Calculated properties

At the HSE06-D3//r²SCAN+rVV10 level, SiH2(NMe2)2 adsorbed on Si(100)-(2×1), with one OH and one H on each dimer, and every OH on the same side of the row (coverage 0.85 per nm², intact) (remark: not checked against measurements) shows an adsorption energy, negative when adsorption is favourable of -0.88 eV. At the HSE06-D3//r²SCAN+rVV10 level, adsorbed SO2 on β-Si3N4(0001) with surface densities of 6.0 nm⁻² NH2 and 6.0 nm⁻² NH (molecular adsorbate, areal density 0.67 nm⁻²) (remark: not checked against measurements) shows an adsorption energy, negative when adsorption is favourable of -0.69 eV. According to ωB97M-V//r²SCAN+rVV10, F2 adsorbed on α-quartz SiO2(0001) with 9.7 × 10¹⁴ geminal silanols per cm² (molecular adsorbate, areal density 0.70 nm⁻²) (remark: the same calculation in r2SCAN+rVV10 missed its lab check; at best metastable, as a reacted form is lower in r2SCAN+rVV10) has an adsorption energy, negative when adsorption is favourable of -0.10 eV. According to r²SCAN+rVV10, AlMe3 adsorbed on hydroxylated wurtzite ZnO(0001), with 5.6 bridging OH per nm² (molecular adsorbate, areal density 0.92 nm⁻²) (remark: not checked against measurements; partly dissociated, with a bond stretched by over 18%; the slab has an unscreened polarization field; counts from the monomer, though the vapour can be largely dimers; at best metastable, as a reacted form is lower in r2SCAN+rVV10; a bond of the surface opens) has an adsorption energy, negative when adsorption is favourable of -2.31 eV. According to r²SCAN+rVV10, adsorption structure of NH3 on bare, non-hydroxylated m-HfO2(001) (molecular adsorbate, areal density 0.95 nm⁻²) (remark: the surface is metastable, as it has a lower form) has an adsorption energy, negative when adsorption is favourable of -1.64 eV. At the rev-vdW-DF2 level, Ru(chd)(CO)3 adsorbed on Ru(0001) precovered with 7.5 H per nm² (1.59 nm² cell, chd: 1,3-cyclohexadiene) (remark: this method missed its lab check on clean surfaces) shows a surface binding energy of the adsorbate, E_b (negative if bound) of -3.52 eV and a change in adsorption energy relative to the clean surface (positive = weaker binding) of 0.22 eV. According to r²SCAN+rVV10, AsH3 adsorbed on amorphous Al2O3 with 7.2 OH per nm² (coverage 0.90 per nm², intact) (remark: not checked against measurements; one small patch, and a learned potential made the glass; the surface is metastable, as it has a lower form) has an adsorption energy, negative when adsorption is favourable of -0.40 eV. At the rev-vdW-DF2 level, RhCl(CO)2 adsorbed on Rh(111) with a precoverage of 6.0 CH3 nm⁻² (periodic surface cell of 1.01 square nanometres) (remark: this method missed its lab check on clean surfaces; the search may have missed a lower arrangement of the layer) shows a surface binding energy of the adsorbate, E_b (negative if bound) of -3.12 eV and a change in adsorption energy relative to the clean surface (positive = weaker binding) of 0.45 eV. According to RPBE//rev-vdW-DF2, HCHO* on Al/Ni-terminated NiAl(110) (remark: the same calculation in rev-vdW-DF2 missed its lab check) has a surface binding energy of the adsorbate, E_b (negative if bound) of -0.43 eV and a formation energy E_f with respect to gaseous CH4, H2O and H2 of 1.94 eV. According to r²SCAN+rVV10//rev-vdW-DF2, cyclo[CH(CH3)CH2CH2CH2CH2] adsorbed on Si-terminated ZrSi2(021) (axes c < a < b) (remark: the same calculation in rev-vdW-DF2 missed its lab check) has a surface binding energy of the adsorbate, E_b (negative if bound) of -0.49 eV and a reaction energy of formation from gaseous CH4 and gaseous H2 of 4.06 eV. At the ωB97M-V//r²SCAN+rVV10 level, AlMe3 adsorbed on bare GaSb(110) (coverage 0.63 per nm², intact) (remark: the same calculation in r2SCAN+rVV10 missed its lab check; counts from the monomer, though the vapour can be largely dimers) shows an adsorption energy, negative when adsorption is favourable of -1.06 eV. According to HSE06-D3//r²SCAN+rVV10, HCl on Ge(100)(2×1) with a single SH and a single H on each dimer, the SH groups aligned on one side of the row (molecular adsorbate, areal density 0.78 nm⁻²) (remark: not checked against measurements) has an adsorption energy, negative when adsorption is favourable of -0.36 eV. At the optB88-vdW//rev-vdW-DF2 level, Mo(C6H6)2/Mo(321) (remark: the same calculation in rev-vdW-DF2 missed its lab check) shows a surface binding energy of the adsorbate, E_b (negative if bound) of -4.57 eV and a formation energy w.r.t. Mo(s) + CH4(g) + H2(g) of 9.59 eV. According to r²SCAN+rVV10//rev-vdW-DF2, HF adsorbed on Ir(211) precovered with 14.6 F per nm² (1.09 nm² cell) (remark: the same calculation in rev-vdW-DF2 missed its lab check on clean surfaces; an adsorbed state may be short-lived; the layer has a lower arrangement that the search missed) has a surface binding energy of the adsorbate, E_b (negative if bound) of -0.31 eV and a change in adsorption energy relative to the clean surface (positive = weaker binding) of 0.08 eV. According to r²SCAN+rVV10//rev-vdW-DF2, Mo(C6H6)2 adsorbed on Si-terminated Mo3Si(110) (remark: the same calculation in rev-vdW-DF2 missed its lab check) has a surface binding energy of the adsorbate, E_b (negative if bound) of -1.11 eV and a formation energy w.r.t. Mo(s) + CH4(g) + H2(g) of 14.91 eV. According to RPBE//rev-vdW-DF2, C2H2 adsorbed on Ni(111) (remark: the same calculation in rev-vdW-DF2 missed its lab check) has a surface binding energy of the adsorbate, E_b (negative if bound) of -1.99 eV and a reaction energy of formation from gaseous CH4 and gaseous H2 of 2.55 eV. According to rev-vdW-DF2, Al(NEt2)3 adsorbed on bare Cu(111) (coverage 0.67 per nm², intact) (remark: the same calculation in r2SCAN+rVV10 missed its lab check; counts from the monomer, though the vapour can be largely dimers) has an adsorption energy, negative when adsorption is favourable of -1.61 eV. According to rev-vdW-DF2//r²SCAN+rVV10, atomic O adsorbed on diamond(111), with one H on each top C atom (coverage 1.14 per nm²) (remark: not checked against measurements; the gap nearly closes, so it's sensitive to the cell and method; at best metastable, as a reacted form is lower in r2SCAN+rVV10) has an adsorption energy, negative when adsorption is favourable of -0.64 eV and a binding energy relative to ½ O2 (negative = more stable than ½ O2) of 2.44 eV. At the optB88-vdW//rev-vdW-DF2 level, MoO2* on the Mo/N-terminated β-Mo2N(001) surface (remark: the same calculation in rev-vdW-DF2 missed its lab check) shows a surface binding energy of the adsorbate, E_b (negative if bound) of -6.26 eV and a formation energy w.r.t. Mo(s) + H2O(g) + H2(g) of -2.28 eV. According to RPBE-D3//r²SCAN+rVV10, MeNH2 adsorbed on bare anatase TiO2(101) (molecular adsorbate, areal density 0.86 nm⁻²) has an adsorption energy, negative when adsorption is favourable of -1.30 eV. According to r²SCAN+rVV10//rev-vdW-DF2, N2* on N/Ti-terminated TiN(100) (remark: the same calculation in rev-vdW-DF2 missed its lab check) has a surface binding energy of the adsorbate, E_b (negative if bound) of -0.54 eV and a reaction energy of formation from gaseous NH3 and gaseous H2 of 1.45 eV. At the optB88-vdW//rev-vdW-DF2 level, CH3NCCH2* on Al/Sc-terminated Al3Sc(111) (remark: the same calculation in rev-vdW-DF2 missed its lab check) shows a surface binding energy of the adsorbate, E_b (negative if bound) of -2.60 eV and a formation energy E_f with respect to gaseous CH4, NH3 and H2 of 2.42 eV. At the HSE06-D3//r²SCAN+rVV10 level, Si2H6 adsorbed on bare amorphous InGaZnO4 (coverage 0.86 per nm², intact) (remark: not checked against measurements; one small patch, and a learned potential made the glass; at best metastable, as a reacted form is lower in r2SCAN+rVV10) shows an adsorption energy, negative when adsorption is favourable of -1.01 eV. According to RPBE-D3//r²SCAN+rVV10, AlCl3 on unpassivated In0.5Ga0.5As(110) (molecular adsorbate, areal density 0.69 nm⁻²) (remark: the same calculation in r2SCAN+rVV10 missed its lab check; the alloy is an ordered stand-in; counts from the monomer, though the vapour can be largely dimers) has an adsorption energy, negative when adsorption is favourable of -1.87 eV. At the r²SCAN+rVV10 level, EtI adsorbed on bare θ-TaN(0001), ending in Ta (coverage 1.12 per nm², intact) (remark: this method missed its lab check; the surface is metastable, as it has a lower form; at best metastable, as a reacted form is lower in r2SCAN+rVV10) shows an adsorption energy, negative when adsorption is favourable of -2.01 eV.